First-principles data

formula & case & functional & remark & top of the occupied states relative to that of the polar orthorhombic Pca2_1 film, anion-aligned [eV] & conduction band minimum relative to that of the polar Pca21 film (aligned at the anions) [eV] \\
\hline
antipolar orthorhombic (Pbca) ZrO2 with Mg on 3.12% of the cation sites and compensating vacancies on 1.56% of the O sites & clamped to the polar phase's (111) plane at +1% biaxial strain, in its own lowest orientation, one quasi-random Zr31MgO63 cell & HSE06 on r2SCAN+rVV10 geometries & not checked against measurements & -0.08 & -0.06 \\
antipolar orthorhombic (Pbca) ZrO2 with Ca on 3.12% of the cation sites and compensating vacancies on 1.56% of the O sites & clamped to the polar phase's (001) plane at +2% biaxial strain, in its own lowest orientation, one quasi-random Zr31CaO63 cell & HSE06 on r2SCAN+rVV10 geometries & not checked against measurements & -0.10 & 0.22 \\
HfO$_{2}$ in the tetragonal P42/nmc phase & clamped to the polar phase's (001) plane at +1% biaxial strain, in its own lowest orientation & HSE06 on r2SCAN+rVV10 geometries & not checked against measurements & -0.14 & 0.10 \\
Y-doped monoclinic Hf$_{0.5}$Zr$_{0.5}$O$_{2}$ (P21/c) with Y on 6.25% of cation sites and charge-compensating vacancies on 1.56% of O sites & clamped to the polar phase's (001) plane at 0% biaxial strain, in its own lowest orientation, one quasi-random Hf15Zr15Y2O63 cell & HSE06 on r2SCAN+rVV10 geometries & not checked against measurements & -0.06 & 0.34 \\